Calculated properties

Q: What does r²SCAN+rVV10 give for Ge2H6 adsorbed on a-SiO2 (4.1 OH/nm²) (simulation cell cross-section 1.45 nm²) (remark: not checked against measurements; one patch of a glass that a learned potential made; the slab has a lower form)?
A: The molecular adsorption energy (negative if bound) is -0.53 eV.

Q: What does RPBE//r²SCAN+rVV10 give for AlCl3 adsorbed on clean Ru(0001) surface (simulation cell cross-section 1.01 nm²) (remark: not checked against measurements)?
A: The molecular adsorption energy (negative if bound) is -1.11 eV.

Task: estimate the optB88-vdW//r²SCAN+rVV10 result for bis(cyclopentadienyl)dihydridomolybdenum adsorbed on a full inhibitor layer of butanethiol (bound by BuSH → C4H9* + S* + ½ H2; 2.7 per nm²) on bare W(110) (1.48 nm² cell) (remark: not checked against measurements).
Answer: molecular adsorption energy (negative if bound) -0.87 eV

Q: What does ωB97M-V//r²SCAN+rVV10 give for tricarbonyl(trimethylenemethane)ruthenium adsorbed on a full inhibitor layer of butyltrihydroxysilane (bound by Si(nBu)(OH)3 + NH2* → SiC4H11O3* + NH3; 3.4 per nm²) on non-crystalline Si3N4 with 4.3 surface NH2 and 4.3 surface NH per square nanometer (simulation cell cross-section 1.16 nm²) (remark: not checked against measurements; one patch of a glass that a learned potential made; the slab has a lower form)?
A: The molecular adsorption energy (negative if bound) is -0.62 eV.

Q: What does r²SCAN+rVV10 give for H2O adsorbed on a full inhibitor layer of acetic acid (bound by AcOH + OH* → C2H3O2* + H2O; 5.4 per nm²) on a-Al2O3 (7.2 OH/nm²) (simulation cell cross-section 1.11 nm²) (remark: this method missed its lab check on layers' densities and losses; one patch of a glass that a learned potential made; the slab has a lower form)?
A: The molecular adsorption energy (negative if bound) is -1.04 eV.

Task: estimate the HSE06-D3(BJ)//r²SCAN+rVV10 result for methoxytrimethylsilane adsorbed on a-HfO2 (6.7 OH/nm²) (simulation cell cross-section 1.19 nm²) (remark: not checked against measurements; one patch of a glass that a learned potential made).
Answer: molecular adsorption energy (negative if bound) -1.39 eV